First-principles data

amorphous HfO2 with 6.7 OH groups/nm², surface Hf atom (bonded to 6 O, and to C of the adsorbate; 3.3 Å below the adsorbate-free surface's top heavy atom) beside intact adsorbed CO, θ = 0.84 nm⁻²; PBEsol ΔSCF on r²SCAN+rVV10 geometries (remark: its lab check passed, but had no case like this; one small patch, and a learned potential made the glass; its calibration, in a metal, may not carry over; less sure for a transition metal in a compound); Hf 4f7/2 binding energy (referenced to the vacuum level of the adsorbate-free surface, calibrated to one measured line) 20.45 eV